Compound, Space group, Method, Result
Cr2MnAl, "P4mm, tetragonal", r²SCAN, Cr 3d partial density of states at the Fermi level per eV per Cr atom 0.66; Mn 3d partial density of states at the Fermi level per eV per Mn atom 0.65; Al 3p partial density of states at the Fermi level per eV per Al atom 0.12
Na3Y2ScO6, "C2/m, monoclinic", r2SCAN shifted to the HSE06 gap, "E_onset (direct absorption, α = 1/μm) 6.42 eV; calculated absorption onset relative to the band gap 0.37 eV; E_onset (direct absorption, α = 10/μm) 6.50 eV; direct-transition absorption coefficient α(589 nm) 0.00 per μm; ideal solar conversion efficiency of a 0.5 micron thick PV cell without phonon-assisted absorption 0.0 %"
LaZnC, "C2/m, monoclinic", r²SCAN, EFG Vzz (La) -10.8 ×10²¹ V/m²; La-site field-gradient asymmetry parameter 0.38; modulus of the lanthanum nuclear quadrupole coupling e²Qq/h 53.6 MHz; highest NQR transition frequency for La 11.3 MHz; EFG Vzz (Zn) -3.11 ×10²¹ V/m²; Zn-site field-gradient asymmetry parameter 0.55
Ir2ZnIn, "Fm-3m, cubic", r²SCAN, "plasma frequency 6.54 eV; vF,rms 10.1 ×10⁵ m/s; electrical resistivity times electron MFP 11.8 ×10⁻¹⁶ Ω m²"
SrRuSi3, "I4mm, tetragonal", r²SCAN, modulus of the ruthenium nuclear quadrupole coupling e²Qq/h 19.6 MHz; highest NQR transition frequency for Ru 5.88 MHz
Hf2V4Cu3C3, "C2/c, monoclinic", r²SCAN, formation enthalpy -0.47 eV per atom
Pd5Pt4Au, "P4/mmm, tetragonal", r²SCAN, number of electrons in occupied 4d states per Pd atom 9.3; DOS-weighted average of E − EF over occupied Pd 4d states -2.67 eV; number of electrons in occupied 5d states per Pt atom 8.9; DOS-weighted average of E − EF over occupied Pt 5d states -3.10 eV; number of electrons in occupied 5d states per Au atom 9.7; DOS-weighted average of E − EF over occupied Au 5d states -4.08 eV
MoPt5, "Cmmm, orthorhombic", r²SCAN, mean Bader charge on molybdenum atoms 1.31 e; mean Bader charge on platinum atoms -0.26 e
Zn3TeO6, "P21/c, monoclinic", r²SCAN, formation enthalpy -1.42 eV per atom
Na3Sc3ZrS8, "R-3m, rhombohedral", r²SCAN, modulus of the scandium nuclear quadrupole coupling e²Qq/h 0.734 MHz; highest NQR transition frequency for Sc 0.152 MHz; EFG Vzz (Zr) 0.81 ×10²¹ V/m²; Zr-site field-gradient asymmetry parameter 0.00; modulus of the zirconium nuclear quadrupole coupling e²Qq/h 3.47 MHz; highest NQR transition frequency for Zr 1.04 MHz
CaY2Mg3, "P4/mmm, tetragonal", r²SCAN, optical absorption per unit volume of a small spherical particle in water between 400 and 700 nm 24 μm²/μm³; optical absorption per unit volume of a small spherical particle in water between 700 and 1350 nm 8.1 μm²/μm³
Mg2ZnGa3, "Cm, monoclinic", r²SCAN, unscreened Drude plasma energy 5.66 eV; minimum unscreened plasma energy over polarizations 4.82 eV; lowest plasmon frequency 13.39 eV; plasmonic quality factor −ε1/ε2 at 633 nm 0.07; solar energy absorption of an opaque layer 34 %; luminous transmittance T_lum for a 10 nm thin film 7 %
C17H12ClNO, P-1, r2SCAN+rVV10, number of electrons in occupied 2p states per C atom 2.8; C 2p-band center vs. VBM (occupied states) -4.94 eV; number of electrons in occupied 1s states per H atom 0.7; H 1s-band center vs. VBM (occupied states) -6.09 eV; number of electrons in occupied 2p states per O atom 4.7; O 2p-band center vs. VBM (occupied states) -3.44 eV
Ca3Mg5Ag, "P-62m, hexagonal", r²SCAN, Ca 3d partial density of states at the Fermi level per eV per Ca atom 0.90; Ag 4d partial density of states at the Fermi level per eV per Ag atom 0.029
YSbO4, "I41/a, tetragonal", HSE06, calculated band-gap energy 4.43 eV
Ag3SiP7, P21/m, r²SCAN, average electron effective mass 0.43 m_e
K3Cu8Te2S4, "C2/m, monoclinic", r²SCAN, second-order elastic constant C46 1.5 GPa
Zr2Pt, "I4/mcm, tetragonal", r²SCAN, hyperbolic spectral bandwidth Δ(ħω) 0.00 eV; mean imaginary dielectric constant ε₂ due to interband transitions at wavelengths of 800 to 2500 nm 57
SmAu3Al7, "R-3c, rhombohedral", r²SCAN, DOS at the Fermi level 0.18 per eV per atom
YMo2Ga2, "I4/mmm, tetragonal", r²SCAN, interband ε2 at 3 eV 20; interband ε2 at 5 eV 7.8
CsEr5S8, "C2/m, monoclinic", r2SCAN+rVV10, shortest Er–S distance 2.62 angstrom; shortest Cs–S distance 3.63 angstrom
Ba2ReO3N, "Cmcm, orthorhombic", r²SCAN, μ_0M_s 0.056 T; DOS spin polarization at EF -85 %
V2NiIr9, "P4/mmm, tetragonal", r²SCAN, V 3d partial density of states at the Fermi level per eV per V atom 0.80; Ni 3d partial density of states at the Fermi level per eV per Ni atom 1.30; Ir 5d partial density of states at the Fermi level per eV per Ir atom 0.72
Ni4Ir2Pt3, "C2/m, monoclinic", r²SCAN, net magnetic moment μ 0.65 μ_B/atom